First-principles data

1. amorphous InGaZnO₄, Zn atom (neighbours O at 1.93, 1.97, 2.01 and 2.10 Å; nearest metal Zn at 3.05 Å; 4.52 Å from the defect) at an O vacancy holding one H (charge 0; as H on metal; the missing O was bonded to 2 Ga and 1 Zn; nearest metals Ga at 1.9 Å, Zn at 2.5 Å, Ga at 2.9 Å, Ga at 3.0 Å and In at 3.6 Å): HSE06 on r2SCAN geometries (remark: not checked against measurements; a learned potential made the glass; the isotropic part lacks core polarization; this form is never the stable one in HSE06) A_iso(⁶⁷Zn) 11.4 MHz, principal ⁶⁷Zn hyperfine coupling constant of smallest magnitude 10.5 MHz, intermediate-magnitude principal value of the ⁶⁷Zn hyperfine tensor 11.0 MHz, principal ⁶⁷Zn hyperfine coupling constant of largest magnitude 12.6 MHz
2. a-In-Zn-O (cation ratio In:Zn = 1:3), Zn atom (neighbours O at 1.95, 1.98 and 2.04 Å; nearest metal Zn at 2.81 Å; 1.84 Å from the defect) with the most spin in its sphere at an O vacancy (charge +1; the missing O was bonded to 2 In and 2 Zn; nearest metals Zn at 1.8 Å, In at 2.1 Å, Zn at 2.2 Å, In at 2.9 Å and Zn at 3.0 Å): LAK on r2SCAN geometries (remark: not checked against measurements; a learned potential made the glass; it may ionize in a larger cell; the isotropic part lacks core polarization; this form is never the stable one in HSE06) A_iso(⁶⁷Zn) 307 MHz, principal ⁶⁷Zn hyperfine coupling constant of smallest magnitude 297 MHz, intermediate-magnitude principal value of the ⁶⁷Zn hyperfine tensor 298 MHz, principal ⁶⁷Zn hyperfine coupling constant of largest magnitude 325 MHz
3. a-Ga-Zn-O (cation ratio Ga:Zn = 5:1), Zn atom (neighbours O at 1.94, 1.95, 1.98 and 2.01 Å; nearest metal Ga at 3.15 Å; 2.33 Å from the defect) at interstitial H (charge 0; as H on metal; nearest metals Zn at 1.8 Å, Zn at 2.3 Å, Ga at 2.5 Å, Ga at 2.9 Å and Ga at 3.1 Å): r2SCAN (remark: a learned potential made the glass; the isotropic part lacks core polarization; this form is never the stable one in HSE06) A_iso(⁶⁷Zn) -10.7 MHz, principal ⁶⁷Zn hyperfine coupling constant of smallest magnitude -8.5 MHz, intermediate-magnitude principal value of the ⁶⁷Zn hyperfine tensor -11.3 MHz, principal ⁶⁷Zn hyperfine coupling constant of largest magnitude -12.2 MHz
4. a-Ga-Zn-O (cation ratio Ga:Zn = 1:5), Zn atom (neighbours O at 2.01, 2.06 and 2.11 Å; nearest metal Zn at 2.92 Å; 2.1 Å from the defect) with the most spin in its sphere at an O vacancy (charge +1; the missing O was bonded to 4 Zn; nearest metals Zn at 1.8 Å, Zn at 2.1 Å, Zn at 2.3 Å, Zn at 2.5 Å and Zn at 3.4 Å): HSE06 on r2SCAN geometries (remark: not checked against measurements; a learned potential made the glass; the isotropic part lacks core polarization; this form is never the stable one in HSE06) A_iso(⁶⁷Zn) 319 MHz, principal ⁶⁷Zn hyperfine coupling constant of smallest magnitude 309 MHz, intermediate-magnitude principal value of the ⁶⁷Zn hyperfine tensor 313 MHz, principal ⁶⁷Zn hyperfine coupling constant of largest magnitude 334 MHz
5. amorphous In-Ga-Zn oxide (In:Ga:Zn = 1:2:1), Zn atom (neighbours O at 1.88, 1.92 and 2.00 Å; nearest metal Ga at 3.10 Å; 2.35 Å from the defect) at an O vacancy (charge +1; the missing O was bonded to 1 In, 1 Ga and 1 Zn; nearest metals Ga at 1.9 Å, Zn at 2.3 Å, In at 2.5 Å, Ga at 3.2 Å and Zn at 3.2 Å): LAK on r2SCAN geometries (remark: not checked against measurements; a learned potential made the glass; the isotropic part lacks core polarization; this form is never the stable one in HSE06) A_iso(⁶⁷Zn) 6.6 MHz, principal ⁶⁷Zn hyperfine coupling constant of smallest magnitude 4.5 MHz, intermediate-magnitude principal value of the ⁶⁷Zn hyperfine tensor 6.1 MHz, principal ⁶⁷Zn hyperfine coupling constant of largest magnitude 9.1 MHz
6. amorphous In-Ga-Zn oxide (In:Ga:Zn = 1:3:2), Zn atom (neighbours O at 1.92, 1.92 and 1.97 Å; H at 1.80 and 1.92 Å; nearest metal Zn at 2.94 Å; 1.8 Å from the defect) at an O vacancy holding two H (charge +1; as two H on metals; the missing O was bonded to 1 In, 1 Ga and 2 Zn; nearest metals Ga at 1.7 Å, Zn at 1.9 Å, Zn at 2.3 Å, In at 2.8 Å and Zn at 3.5 Å): HSE06 on r2SCAN geometries (remark: a learned potential made the glass; the isotropic part lacks core polarization; this form is never the stable one in HSE06) A_iso(⁶⁷Zn) -11.9 MHz, principal ⁶⁷Zn hyperfine coupling constant of smallest magnitude 3.2 MHz, intermediate-magnitude principal value of the ⁶⁷Zn hyperfine tensor -15.2 MHz, principal ⁶⁷Zn hyperfine coupling constant of largest magnitude -23.8 MHz
7. a-Ga-Zn-O (cation ratio Ga:Zn = 1:1), Zn atom (neighbours O at 1.92, 1.95, 2.01 and 2.07 Å; nearest metal Zn at 2.73 Å; 4.29 Å from the defect) at interstitial H (charge 0; as H on metal; nearest metals Zn at 1.7 Å, Zn at 1.8 Å, Ga at 3.2 Å, Ga at 3.3 Å and Ga at 3.3 Å): LAK on r2SCAN geometries (remark: a learned potential made the glass; the structure isn't a minimum in HSE06; the isotropic part lacks core polarization; this form is never the stable one in HSE06) A_iso(⁶⁷Zn) -7.6 MHz, principal ⁶⁷Zn hyperfine coupling constant of smallest magnitude -6.8 MHz, intermediate-magnitude principal value of the ⁶⁷Zn hyperfine tensor -7.3 MHz, principal ⁶⁷Zn hyperfine coupling constant of largest magnitude -8.8 MHz
8. In-Ga-Zn oxide (amorphous, 1:3:6 metal atomic ratio), Zn atom (neighbours O at 1.91, 1.92, 2.06 and 2.29 Å; nearest metal Ga at 2.95 Å; 4.7 Å from the defect) at an O vacancy (charge +1; the missing O was bonded to 1 Ga and 3 Zn; nearest metals Ga at 1.8 Å, Zn at 1.9 Å, Zn at 2.3 Å, Zn at 2.7 Å and Zn at 3.0 Å): LAK on r2SCAN geometries (remark: not checked against measurements; a learned potential made the glass; the isotropic part lacks core polarization; this form is never the stable one in HSE06) A_iso(⁶⁷Zn) 13.9 MHz, principal ⁶⁷Zn hyperfine coupling constant of smallest magnitude 13.3 MHz, intermediate-magnitude principal value of the ⁶⁷Zn hyperfine tensor 13.6 MHz, principal ⁶⁷Zn hyperfine coupling constant of largest magnitude 14.7 MHz
9. In-Ga-Zn oxide (amorphous, 2:1:2 metal atomic ratio), Zn atom (neighbours O at 1.91, 1.93 and 1.95 Å; nearest metal Zn at 2.88 Å; 2.29 Å from the defect) at an O vacancy (charge +1; the missing O was bonded to 2 In and 1 Zn; nearest metals In at 2.0 Å, In at 2.1 Å, Zn at 2.3 Å, Zn at 2.9 Å and Ga at 3.6 Å): r2SCAN (remark: not checked against measurements; a learned potential made the glass; it may ionize in a larger cell; the isotropic part lacks core polarization; this form is never the stable one in HSE06) A_iso(⁶⁷Zn) 37.1 MHz, principal ⁶⁷Zn hyperfine coupling constant of smallest magnitude 34.2 MHz, intermediate-magnitude principal value of the ⁶⁷Zn hyperfine tensor 34.3 MHz, principal ⁶⁷Zn hyperfine coupling constant of largest magnitude 42.6 MHz
10. a-Ga-Zn-O (cation ratio Ga:Zn = 1:2), Zn atom (neighbours O at 2.04, 2.05, 2.07, 2.19 and 2.20 Å; nearest metal Ga at 2.84 Å; 4.2 Å from the defect) at an O vacancy (charge +1; the missing O was bonded to 2 Ga and 2 Zn; nearest metals Zn at 1.7 Å, Ga at 1.8 Å, Ga at 2.2 Å, Zn at 2.9 Å and Ga at 3.6 Å): LAK on r2SCAN geometries (remark: not checked against measurements; a learned potential made the glass; the isotropic part lacks core polarization; this form is never the stable one in HSE06) A_iso(⁶⁷Zn) 11.6 MHz, principal ⁶⁷Zn hyperfine coupling constant of smallest magnitude 11.5 MHz, intermediate-magnitude principal value of the ⁶⁷Zn hyperfine tensor 11.5 MHz, principal ⁶⁷Zn hyperfine coupling constant of largest magnitude 11.9 MHz
11. a-In-Zn-O (cation ratio In:Zn = 1:2), Zn atom (neighbours O at 2.02, 2.04, 2.07, 2.11 and 2.13 Å; nearest metal Zn at 2.81 Å; 3.73 Å from the defect) at interstitial H (charge 0; as H on metal; nearest metals Zn at 1.7 Å, In at 2.1 Å, In at 2.5 Å, Zn at 2.9 Å and Zn at 3.0 Å): HSE06 on r2SCAN geometries (remark: a learned potential made the glass; the structure isn't a minimum in HSE06; the isotropic part lacks core polarization; this form is never the stable one in HSE06) A_iso(⁶⁷Zn) -7.7 MHz, principal ⁶⁷Zn hyperfine coupling constant of smallest magnitude -6.6 MHz, intermediate-magnitude principal value of the ⁶⁷Zn hyperfine tensor -8.0 MHz, principal ⁶⁷Zn hyperfine coupling constant of largest magnitude -8.6 MHz
12. In-Ga-Zn oxide (amorphous, 1:1:2 metal atomic ratio), Zn atom (neighbours O at 1.88, 1.91 and 1.94 Å; H at 1.73 Å; nearest metal Ga at 2.85 Å; 1.73 Å from the defect) at interstitial H (charge 0; as H on metal; nearest metals Zn at 1.7 Å, Zn at 2.0 Å, Ga at 2.6 Å, Ga at 3.3 Å and In at 3.3 Å): LAK on r2SCAN geometries (remark: a learned potential made the glass; the structure isn't a minimum in HSE06; the isotropic part lacks core polarization; this form is never the stable one in HSE06) A_iso(⁶⁷Zn) -49.8 MHz, principal ⁶⁷Zn hyperfine coupling constant of smallest magnitude -32.9 MHz, intermediate-magnitude principal value of the ⁶⁷Zn hyperfine tensor -52.3 MHz, principal ⁶⁷Zn hyperfine coupling constant of largest magnitude -64.2 MHz